Crystal, Space group, System, Theory, ΔE_f [eV]
Cd5Se5TeZn, P3, "point defect Te_Cd^{0} (site 3 of 3), 36-atom host supercell, chemical potentials taken from the elemental phases", MACE-MPA-0+D3(BJ) (machine-learned potential), 2.56